DFT results

With ωB97X-D3(BJ), we obtain for the gas-phase reaction CH3CH2SH + cyclo[OSiH2OSiH2] → CH3CH2SSiH2OSiH2OH (second reactant: a molecular model of a siloxane ring of two Si; surface modeled: silica) a H–S distance in the product (broken bond) of 2.62 Å, a MBO of the broken H–S bond in the product of 0.06, an interatomic distance R(H-O) of the newly created bond in the product of 0.97 Å, a Mayer bond index for the H-O bond formed in the product of 0.91, an interatomic distance R(Si-S) of the newly created bond in the product of 2.13 Å and a Mayer bond index for the Si-S bond formed in the product of 1.12.